Simulation summary

Formula & System & Method & Distance between Co and its nearest neighbor Se in the +1 charge state [Å] & Distance between Co and its nearest neighbor Se in the 0 charge state [Å] \\
\hline
2H-WSe$_{2}$ & Co interstitial & HSE06 hybrid DFT & 2.29 & 2.26 \\